Simulation summary

Compound  Space group  Case  Method  Remark  Result
Sc$_{3}$Co$_{2}$Zn  P4/mmm  spins alternating (110) planes  PBEsol  -  ρ 5.607 g/cm^3; mean nearest-neighbour (NN) spacing 2.692 Å
TlAlPAs  I4$_{1}$md  -  r2SCAN  -  ρ 6.730 g/cm^3; mean nearest-neighbour (NN) spacing 2.549 Å; a-axis length 5.435 Å; length of lattice vector c 11.27 Å; ⟨d$_{NN}$⟩ (Tl site, 5-fold coordination) 2.778 Å
TiPt$_{2}$S$_{3}$Se$_{3}$  Cm  -  rev-vdW-DF2  -  ρ 6.979 g/cm^3; mean nearest-neighbour (NN) spacing 2.432 Å; a-axis length 12.38 Å; b 3.595 Å; length of lattice vector c 8.612 Å; conventional-cell β 106.8 deg
PtNi$_{7}$  P-6m2  -  PBEsol  -  ρ 11.34 g/cm^3; mean nearest-neighbour (NN) spacing 2.475 Å; a-axis length 5.004 Å; length of lattice vector c 4.091 Å; ⟨d$_{NN}$⟩ (Pt site, 12-fold coordination) 2.514 Å
Cs$_{2}$SeI$_{6}$  Fm-3m  -  r2SCAN  -  ρ 4.621 g/cm^3; mean nearest-neighbour (NN) spacing 3.121 Å; a-axis length 11.67 Å; ⟨d$_{NN}$⟩ (Se site, 6-fold coordination) 2.834 Å
HfVSe$_{2}$Te$_{2}$  Cm  -  r2SCAN+D3(BJ)  -  ρ 6.932 g/cm^3; mean nearest-neighbour (NN) spacing 2.633 Å; a-axis length 14.41 Å; b 3.669 Å; length of lattice vector c 6.493 Å; conventional-cell β 116.3 deg
Ba2LiAg3Al4  P-4m2  -  r2SCAN  -  ρ 4.992 g/cm^3; mean nearest-neighbour (NN) spacing 2.851 Å; a-axis length 4.764 Å; length of lattice vector c 10.45 Å; mean distance between the Al site and its first-shell neighbors 2.701 Å
PtSn$_{2}$  I4/mcm  -  r2SCAN  -  ρ 11.30 g/cm^3; mean nearest-neighbour (NN) spacing 2.883 Å; a-axis length 6.629 Å; length of lattice vector c 5.787 Å; ⟨d$_{NN}$⟩ (Pt site, 10-fold coordination) 2.885 Å
ordered Ag$_{2}$ZnSiSe$_{0.5}$S$_{0.5}$Te$_{3}$  P1  -  PBEsol  -  ρ 5.718 g/cm^3; mean nearest-neighbour (NN) spacing 2.465 Å; a-axis length 7.344 Å; b 7.381 Å; length of lattice vector c 8.461 Å; ⟨d$_{NN}$⟩ (Zn site, 4-fold coordination) 2.625 Å
Li$_{3}$PdGa$_{2}$Al$_{3}$  P-62m  -  PBEsol  -  ρ 4.232 g/cm^3; mean nearest-neighbour (NN) spacing 2.647 Å; a-axis length 7.401 Å; length of lattice vector c 2.875 Å; ⟨d$_{NN}$⟩ (Li site, 11-fold coordination) 2.821 Å
MnCo2Fe9  P4/mmm  -  PBEsol  doubtful  ρ 9.146 g/cm^3; mean nearest-neighbour (NN) spacing 2.423 Å; a-axis length 3.438 Å; length of lattice vector c 10.38 Å; ⟨d$_{NN}$⟩ (Fe site, 12-fold coordination) 2.436 Å
Sr$_{3}$Cr$_{2}$N$_{8}$  R-3m  -  r2SCAN  -  ρ 4.009 g/cm^3; mean nearest-neighbour (NN) spacing 1.931 Å; a-axis length 5.702 Å; length of lattice vector c 21.14 Å; mean distance between the N site and its first-shell neighbors 1.722 Å